Computed values

NiPt$_5$Ge$_2$Si$_2$ [Cm, no. 8], -2% biaxial strain in the (001) plane | DFT (PBE) (remark: doubtful: it includes the strain energy of another functional's geometry) | E(ε) − E(0) 30.69 meV atom⁻¹